monoclinic hafnium titanium nitride (HfTi<sub>4</sub>N<sub>5</sub>) in C2/m, #12 | r²SCAN | density: 7.32 g/cm³ | energy above competing phases: 19 meV/atom | cohesive energy: 6.82 eV/atom | states at Fermi level: 0.40 per eV per atom
tetragonal mercury cadmium zinc telluride (HgCd<sub>2</sub>ZnTe<sub>4</sub>) in P-4m2, #115 | r2SCAN+rVV10 | density: 6.31 g/cm³ | energy above competing phases: 13 meV/atom | cohesive energy: 2.31 eV/atom